{"formula": "LaRh₃B₂", "sg": "P6/mmm", "case": "neutral La monovacancy, 36-atom supercell, referenced to the pure elements", "xc": "r2SCAN", "remark": "doubtful", "formation energy E_f [eV]": 2.65}
{"formula": "NbSi₅C₆", "sg": "P3m1", "case": "neutral Si monovacancy (site 5 of 5), 48-atom supercell, referenced to the pure elements", "xc": "PBE", "formation energy E_f [eV]": 5.28}
{"formula": "Ru₃Sb", "sg": "Pm3̄m", "case": "neutral antisite Sb on the Ru sublattice, Sb-rich case, periodic cell with 32 atoms", "xc": "r2SCAN", "formation energy E_f [eV]": 0.43}
{"formula": "Al3BP4", "sg": "Cm", "case": "neutral Al vacancy (site 1 of 3), 32-atom cell, from the pure elements", "xc": "PBE+D3(BJ)", "remark": "doubtful: it includes the strain energy of another functional's geometry", "formation energy E_f [eV]": 3.28}